DFT results

formula, symmetry, system, method, remark, result
magnesium germanium arsenide (MgGeAs2), I-42d, -, r²SCANh, without LO-TO splitting, ω_max(Γ) 297 cm-1
rock-salt yttrium nitride, Fm-3m, -, Boltzmann equation in r²SCAN, -, "fraction of the phonon thermal conductivity carried by interband tunneling at 300 K (r2SCAN BTE) 0.74 %; max-to-min anisotropy ratio of the phonon thermal conductivity at 300 K from r²SCAN BTE calculations 1.00; lattice thermal conductivity along the least conductive direction at 300 K (BTE, r2SCAN) 21.22 W/mK; r2SCAN Boltzmann-equation mean phonon linewidth relative to frequency at 300 K 1.77 %; lattice thermal conductivity (κxx + κyy + κzz)/3 at 300 K (r2SCAN, BTE) 21.22 W/mK"
BeCdSi2P4, I-4, "carriers: holes, per-atom: 0.1", DFT-r2SCAN, -, superconducting critical temperature Tc at a hole concentration of 0.1 per atom in r2SCAN 8.1 K; r2SCAN superconducting transition temperature from anisotropic theory with 0.1 holes per atom 8.7 K; r2SCAN electron-phonon coupling constant λ at a doping of 0.1 holes per atom 0.73; logarithmic average phonon frequency ω_log at 0.1 holes per atom in r2SCAN 19.9 meV
Hf3SiC2, P63/mmc, (10-10) surface, r²SCAN+rVV10, -, vacuum work function 3.5 eV
ordered Ba0.25Sr0.75O, Cmmm, "temperature: 300, mass of: Ba, mass: 87.6", "Boltzmann equation in r²SCAN, with Ba's mass set to 87.6", -, "coherence fraction κC/(κP + κC) at 300 K from r2SCAN BTE calculations with one element's mass modified 8.00 %; Γ_4ph/Γ_total of heat-carrying phonons at 300 K (r2SCAN, BTE, mass of one element changed) 12.0 %; Λ50 at 300 K (phonon BTE, r2SCAN, mass of one element changed) 28.8 nm; a-axis lattice thermal conductivity κ_lat at 300 K with mass substitution on one element (r2SCAN, phonon BTE) 4.85 W/mK; κL along b at 300 K (r2SCAN, phonon BTE, modified mass for one element) 4.52 W/mK; κL along c at 300 K (r2SCAN BTE, mass of one atomic species changed) 5.01 W/mK"
Ca3MgTe4, R-3m, -, DFT-r2SCAN, -, magnetic moment per atom 0.0 Bohr magnetons per atom
CaRh, Cmcm, -, DFT-r2SCAN, -, volumetric mass density 5.79 g/cm³; decomposition energy ΔEd (compound minus competing phases) 45 meV per atom; energy of cohesion 4.11 eV/atom; density of states at the Fermi level 0.47 per eV per atom
chalcopyrite BeGeP2, -, -, "a thermal average over PBEsol's bands (fitted to HSE06's, with spin-orbit coupling)", -, HSE06 hole conductivity mass m*_cond 0.434 m_0
Cd2ZnTe3, Imm2, -, r²SCAN+rVV10, -, formation energy -0.5 eV/atom
Cu2HgSiTeS3, Cm, -, "derived from AMSET without the carriers' screening of phonons (r²SCAN's bands fitted to HSE06's, with spin-orbit coupling), and from the phonons' Boltzmann equation (r²SCAN)", -, "figure of merit zT at 600 K and optimal electron doping, with κl scaled from its 300 K value 0.58"
Y3BiSe2, P-3m1, -, "Eliashberg theory (on r²SCAN's linear response, with PBEsol's spin-orbit correction)", -, "λep⟨(ħω)²⟩ in r²SCAN, including any correction for spin–orbit coupling 90 meV²; ω_log (r2SCAN, with any SOC correction) 11.6 meV"
VWMnCo9, R3m, -, "r²SCAN, with independent particles", -, imaginary refractive index k of the film at 193 nm 2.07; film refractive index at 193 nm 0.99; absorber thickness for OD = 3 at λ = 193 nm 55 nm
BeGeN2, Pna21, -, G₀W₀@r²SCAN (with r²SCAN's spin-orbit coupling added), -, calculated direct QP gap (G₀W₀+SOC) 5.60 eV; calculated difference between the direct and fundamental band gaps (G0W0+SOC) 0.00 eV
AgHg2AlTe4, I-42m, -, perturbation theory (r²SCAN), -, ε∞ used in AMSET 10.5
Zr3AlO, Pm-3m, -, DFT-r2SCAN, -, bulk modulus B 142 GPa
Ruddlesden–Popper Sr3Ti2O7, I4/mmm, -, Boltzmann equation in r²SCAN+U, -, "wave-like tunneling fraction of the lattice thermal conductivity at 300 K from the Boltzmann transport equation with r2SCAN+U 14.66 %; ratio of maximum to minimum directional lattice thermal conductivity at 300 K from the Boltzmann transport equation with r2SCAN+U 1.88; κ_lat along the lowest-conductivity axis (T = 300 K, BTE, r²SCAN+U) 3.22 W/mK; mean phonon Γ/ω at 300 K (r2SCAN+U BTE) 3.87 %; isotropically averaged lattice contribution to the thermal conductivity at 300 K (DFT+U, r2SCAN functional) 5.12 W/mK"
RbCO2N5, Cc, -, DFT-HSE06, -, calculated minimum direct band gap 4.19 eV; calculated band gap including spin-orbit coupling 4.19 eV
K2AgIrCl6, P-3m1, -, DFT-HSE06, -, calculated energy band gap 3.3 eV
Ta2Sn, I4/mmm, -, vdW-DF3-opt2, -, volumetric mass density 14.07 g/cm³; decomposition energy ΔEd (compound minus competing phases) 30 meV per atom; density of states at the Fermi level 0.43 per eV per atom
Rb2Sb4S7, P21/c, -, r²SCAN+rVV10, -, volumetric mass density 4.00 g/cm³; decomposition energy ΔEd (compound minus competing phases) 6 meV per atom; energy of cohesion 3.31 eV/atom
Ti3OsB4, Pmmm, -, DFT-r2SCAN, -, shear modulus 231 GPa; Young's modulus E 538 GPa
MnCoGa2, P4/mmm, -, DFT-r2SCAN, -, formation energy -0.2 eV/atom
TmHg5, Cmmm, -, DFT-r2SCAN, -, formation energy -0.2 eV/atom
Ba2VO4, P21/c, -, DFT-r2SCAN, -, mean atomic volume 17 Å³/atom
TaReSi, P-62m, -, "the Boltzmann equation for a metal (on r²SCAN's electron-phonon coupling, with PBEsol's spin-orbit correction)", -, "electron MFP at 300 K (r²SCAN, incl. SOC correction if any) 1.4 nm; r2SCAN electron-phonon resistivity at 300 K, SOC-corrected where applicable 164.04 μΩ-cm; electrical resistivity of a square nanowire 8 nm wide at 300 K (r2SCAN, with any SOC correction) 106.5 μΩ-cm; τ_Drude (300 K, r2SCAN, SOC-corrected where applicable) 3.9 fs; resistivity anisotropy ρ_max/ρ_min (r2SCAN, with any spin-orbit correction) 2.54; lowest principal value of ρe-ph at 300 K from r2SCAN with any correction for spin-orbit interaction 97.78 μΩ-cm"
Ca2La, Cmcm, -, DFT-r2SCAN, -, volumetric mass density 2.94 g/cm³; decomposition energy ΔEd (compound minus competing phases) 16 meV per atom; energy of cohesion 2.68 eV/atom; density of states at the Fermi level 0.78 per eV per atom
KZr5S8, C2/m, -, "r²SCAN, for the best-conducting or the mean polarisation", above a zero of ε1 at 0.35 eV that is too damped to count, lowest plasmon energy ħω_p (highest-conductivity or averaged polarization) 18.23 eV
rock-salt ZrC, Fm-3m, -, "phonons alone in PBEsol, at 300 K", -, electronic mean free path ℓ at T = 300 K 21.6 nm
AgCd2AlSe4, Pmn21, temperature: 300, DFT-r2SCAN, -, "lattice thermal conductivity along the c axis at 300 K (BTE, r2SCAN) 1.73 W/mK"
VFeAs2, P21/m, -, DFT-r2SCAN, -, formation energy -0.3 eV/atom
SiS2, P21/c, -, rev-vdW-DF2, -, magnetic moment per atom 0.0 Bohr magnetons per atom
Y2Zr3Si4, P41212, -, DFT-r2SCAN, -, bulk modulus B 116 GPa